Calculated properties

Formula	Symmetry	System	Functional	Remark	Result
β-Si3N4	-	complex of a vacancy on the silicon sublattice and oxygen in an interstitial position, charge +3, spin 1/2, about C1 symmetry, nucleus: N with 2 N at 1.35 to 1.36 Å and 1 O at 1.37 Å, part of the defect and with the most spin	r²SCAN on HSE06 geometries	in a test radical the isotropic part was over 25% off the all-electron value	isotropic ¹⁴N hyperfine coupling a 70.8 MHz; axial ¹⁴N hyperfine coupling b (A∥ = a + 2b) 30.4 MHz
hexagonal GaN	-	complex of substitutional tin on the gallium site and a vacancy on the gallium sublattice, charge -1, spin 1/2, about C1 symmetry, nucleus: N with 3 Ga at 1.92 to 1.93 Å, with the most spin	PBEsol on HSE06 geometries	-	isotropic ¹⁴N hyperfine coupling a 23.4 MHz; axial ¹⁴N hyperfine coupling b (A∥ = a + 2b) 28.3 MHz; quadrupole coupling eQVzz/h of ¹⁴N 2.17 MHz; net spin on the atom (in its Voronoi cell) 0.625 electrons
wurtzite AlN	#186	substitutional silicon on the nitrogen site, charge 0, spin 1/2, about C1 symmetry, nucleus: N with 4 Al at 1.88 to 1.91 Å, 3.13 Å from the atom with the most spin, mean of 2 alike	DFT-HSE06	-	isotropic ¹⁴N hyperfine coupling a 13.6 MHz; axial ¹⁴N hyperfine coupling b (A∥ = a + 2b) 3.81 MHz; quadrupole coupling eQVzz/h of ¹⁴N 0.27 MHz; field-gradient asymmetry η 0.36; net spin on the atom (in its Voronoi cell) 0.073 electrons; net s spin on the atom (in its PAW sphere) 0.005 electrons
sinoite (Si2N2O)	-	oxygen divacancy, charge -1, spin 1/2, about Cs symmetry, nucleus: N with 3 Si at 1.72 to 1.80 Å, 4.36 Å from the atom with the most spin, mean of 2 alike	r²SCAN on HSE06 geometries	in a test radical the isotropic part was over 25% off the all-electron value	isotropic ¹⁴N hyperfine coupling a 18.5 MHz; axial ¹⁴N hyperfine coupling b (A∥ = a + 2b) 0.93 MHz